Relaxed structures from a DFT study of B on P's site in Ga3AlP4 (P-43m)

They can include metastable forms and reference structures, such as a clean host or a free molecule. Learned potentials proposed many of the starting structures, and made any amorphous part.

A periodic cell (Al6BGa18P23, charge +4), relaxed in DD-RSH-CAM:
48
Lattice="-5.4595 -5.4595 5.4595 -5.4595 5.4595 5.4595 -5.4595 0 -10.9189" pbc="T T T"
P -6.814 -1.283 -9.446
B -5.647 0.326 -8.491
P -6.837 1.27 -6.846
Ga -7.827 -2.459 -5.755
Ga -8.219 2.839 -5.512
Al -11.003 -5.294 -5.361
Al -10.927 0.018 -5.415
Al -5.411 0.077 -5.393
P -9.45 1.349 -4.175
P -6.727 -1.356 -4.073
Ga -10.967 -2.856 -2.917
Ga -8.184 -0.035 -2.756
Ga -10.837 2.665 -2.839
Ga -13.619 0.025 -2.721
Ga -2.698 0.011 -2.708
P -9.913 4.653 -1.919
P -9.527 -1.533 -1.524
P -4.088 -1.313 -1.376
P -12.153 1.333 -1.406
P -6.773 1.35 -1.445
P -15.039 -1.173 -1.257
Al -10.77 -0.067 -0.12
Ga -8.147 -2.713 -0.022
Al -5.437 0.024 0.015
Ga -7.839 2.487 0.255
P -12.15 -1.392 1.245
P -6.789 -1.348 1.347
P -9.511 1.318 1.319
P -9.465 -4.075 1.359
P -4.119 1.429 1.393
P -6.745 4.188 1.374
Ga -5.468 -2.763 2.685
Ga -10.819 -2.725 2.71
Ga -10.806 2.716 2.7
Ga -8.121 -0.002 2.75
Ga -2.925 -0.015 2.781
Ga -5.422 2.826 2.811
Ga -13.238 -0.182 2.874
P -6.831 -4.044 4.108
P -9.526 -1.337 4.084
P -12.17 1.419 4.11
P -6.767 1.403 4.119
P -4.179 -1.438 4.166
Ga -8.216 2.755 5.371
Ga -8.21 -2.703 5.451
Al -10.806 0.041 5.458
P -6.841 -1.371 6.814
P -9.472 1.409 6.834

A periodic cell (Al6BGa18P23, charge +3, net moment 1 μB), relaxed in DD-RSH-CAM:
48
Lattice="-5.4595 -5.4595 5.4595 -5.4595 5.4595 5.4595 -5.4595 0 -10.9189" pbc="T T T"
P -6.972 1.397 -6.752
Ga -7.901 -2.45 -5.747
Al -5.485 0.154 -5.455
Al -10.957 -5.413 -5.406
Al -10.941 0.012 -5.413
Ga -8.281 2.809 -5.44
P -12.253 -1.404 -4.077
P -6.748 -1.33 -4.104
P -9.544 1.369 -4.097
B -10.427 -4.971 -3.321
Ga -10.988 -2.889 -2.761
Ga -8.209 -0.022 -2.755
Ga -10.946 2.729 -2.841
Ga -13.614 -0.009 -2.739
Ga -2.701 0.008 -2.697
P -9.88 4.703 -1.948
P -9.534 -1.487 -1.473
P -4.086 -1.34 -1.38
P -12.204 1.347 -1.378
P -6.772 1.339 -1.446
P -6.699 -4.011 -1.322
P -15.034 -1.251 -1.315
Al -10.802 -0.042 -0.095
Ga -8.165 -2.702 0.003
Al -5.434 0 0.004
Ga -7.857 2.475 0.241
P -12.175 -1.391 1.264
P -9.53 1.328 1.334
P -9.484 -4.097 1.352
P -6.786 -1.359 1.354
P -1.454 -1.333 1.38
P -4.116 1.395 1.371
P -6.769 4.165 1.37
Ga -5.468 -2.776 2.705
Ga -10.821 -2.73 2.708
Ga -8.128 -0.017 2.749
Ga -10.831 2.748 2.686
Ga -2.825 0.019 2.764
Ga -5.428 2.768 2.778
Ga -13.169 -0.183 2.92
P -6.814 -4.074 4.13
P -9.521 -1.356 4.094
P -4.183 -1.386 4.121
P -6.795 1.38 4.109
Ga -8.213 2.738 5.405
Ga -8.188 -2.718 5.475
Al -10.816 0.018 5.468
P -9.499 1.373 6.837

A periodic cell (Al6BGa18P23, charge +2, net moment 2 μB), relaxed in DD-RSH-CAM with forces of up to 0.12 eV/Å left:
48
Lattice="-5.4595 -5.4595 5.4595 -5.4595 5.4595 5.4595 -5.4595 0 -10.9189" pbc="T T T"
P -6.884 1.325 -6.801
P -9.601 -1.458 -6.716
Al -5.476 -0.03 -5.46
Ga -8.203 -2.922 -5.433
Al -10.905 0 -5.426
Ga -8.124 2.738 -5.342
P -6.87 -1.431 -4.146
P -4.12 1.332 -4.103
P -9.561 1.383 -4.097
Ga -5.473 -2.721 -2.751
Ga -8.162 0.003 -2.786
Ga -2.791 -0.009 -2.709
Ga -13.619 0.144 -2.72
Ga -5.41 2.691 -2.681
Ga -10.85 2.811 -2.738
Ga -11.193 -2.48 -2.463
P -9.489 -1.37 -1.378
P -4.143 -1.361 -1.355
P -12.151 1.411 -1.406
P -6.836 1.355 -1.363
P -9.52 4.219 -1.442
P -14.723 -0.825 -0.819
Ga -8.208 2.775 -0.066
Ga -8.188 -2.794 -0.003
Al -10.86 0.009 -0.016
Al -5.508 -0.015 0.006
Al -0.299 0.055 0.055
B -14.513 0.553 0.549
P -9.54 1.403 1.338
P -6.854 4.157 1.35
P -12.13 -1.397 1.382
P -6.863 -1.374 1.36
P -1.455 -1.375 1.439
P -4.115 1.339 1.402
Ga -13.628 0.04 2.528
Ga -5.744 2.524 2.54
Ga -5.5 -2.707 2.742
Ga -8.218 0.003 2.715
Ga -2.831 -0.062 2.818
P -12.32 1.356 4.016
P -6.919 -4.034 4.084
P -9.57 -1.343 4.112
P -6.869 1.352 4.179
Al -10.952 0.022 5.413
Ga -8.262 -2.707 5.482
Ga -8.27 2.75 5.487
P -6.888 -1.331 6.826
P -9.625 1.367 6.835
